Calculated properties

We ran HISS+SOC on NbAl3 (space group Pm-3m) and found that its volume is 15.5 Å³ per atom. When CsBrF2 (space group R-3m) (-1.5% biaxial strain in the (0001) plane) is calculated with HSE06+BSE, the binding energy of the lowest direct exciton is 3.036 eV and the energy of the lowest bright exciton is 3.612 eV. We ran PBEsol on KNa2N9 (potassium sodium nitride) (space group C2/m) and found that its mean distance from K to its 6 nearest neighbours is 2.803 Å and its mean distance from Na to its 6 nearest neighbours is 2.522 Å. We ran PET-OMAD-S (machine-learned potential) on rocksalt HfC and found that its Poisson's ratio (Hill average) is 0.215, its longitudinal speed of sound in a polycrystal is 5.841 km/s, its transverse speed of sound in a polycrystal is 3.520 km/s and its elastic Debye temperature is 502.7 K. When HfC (Fm-3m) is measured, the Poisson's ratio is 0.18 (cubic) and the Debye temperature is 552 K (NaCl type, from elastic constants). We ran MACE-MPA-0 (machine-learned potential) on Y2Sc3N5 (yttrium scandium nitride) (space group R3m) and found that its elastic constant C44 is 29.18 GPa, its Poisson's ratio (Hill average) is 0.378, its longitudinal speed of sound in a polycrystal is 6.549 km/s, its transverse speed of sound in a polycrystal is 2.901 km/s and its elastic Debye temperature is 385.4 K. We ran r2SCAN on CuBC4N4 (space group P-43m) and found that its lowest optical phonon at the zone centre (negative if imaginary) is 82.66 cm⁻¹, its mean electronic relative permittivity is 3.121, its long-wavelength refractive index (mean over directions) is 1.766 and its birefringence (extraordinary less ordinary index) is 0.000. When ordered SnSe1.75S0.25 (space group R3m) is calculated with PBEsol, the energy of formation is -0.35 eV per atom. We ran PBEsol on TiNiB (titanium nickel boride) (space group Cmcm) and found that its volume is 10.2 Å³ per atom. When CuTaAl6 intermetallic (space group P4/mmm) is calculated with EAM (force field), the shear modulus (Hill average) is 25.01 GPa, the Young's modulus (Hill average) is 68.47 GPa, the elastic constant C11 is 105.5 GPa, the elastic constant C12 is 94.61 GPa, the elastic constant C13 is 74.99 GPa and the elastic constant C33 is 93.36 GPa. When LaAuSi (lanthanum gold silicide) (space group Pmmm) is calculated with r2SCAN, the density of states within about 0.2 eV of the Fermi level is 0.427 states/eV per atom, the Drude plasma energy (mean over directions) is 3.347 eV and the resistivity times mean free path, ρλ (mean over directions) is 23.62 10⁻¹⁶ Ω m². We ran TPSS on Ge2BO3Br (space group P321) and found that its volume is 17.1 Å³ per atom. When Ge3S2Se3Te (space group P3m1) is calculated with HSE06 (remark: doubtful: it includes the strain energy of another functional's geometry), the energy of formation is -0.04 eV per atom.